First-principles data

| Compound | Space group | System | Theory | Calculated E$_{g}$ [eV] | experimental value |
|---|---|---|---|---|---|
| Co$_{3}$Au$_{3}$Sn$_{2}$ | No. 6 | - | r2SCAN | 0.0 | - |
| ordered Sr$_{0.5}$Ca$_{0.5}$P$_{2}$O$_{4}$ | No. 8 | - | SCAN+rVV10 | 3.7 | - |
| Pt$_{3}$AuSn$_{8}$ | No. 148 | external pressure of 4.5 GPa | PBEsol | 0.0 | - |
| ordered Hf$_{0.5}$Ti$_{0.5}$ZrO | No. 1 | external pressure of 6 GPa | HSE06 | 0.0 | - |
| WC | P63/mmc | - | mBEEF | 0.0 | WC (P-6m2): band gap 0 eV (a metal, no gap) |
| TaPd | P4/nmm | +2% uniaxial strain along [100] | r2SCAN | 0.0 | - |
| TaNbSe$_{5}$ | No. 12 | - | HSE06 | 0.0 | - |
| Y3AlO6 | R3 | at 9 GPa | PBEsol | 4.6 | - |